Calculated properties

Crystal, Space group, System, Functional, Calculated direct gap E_g^dir [eV], experiment
orthorhombic yttrium orthoferrite, "Pnma, #62", geometry: r2SCAN+U, G0W0 from r²SCAN+U, 3.88, band gap = 2.6 eV (n-type electrode)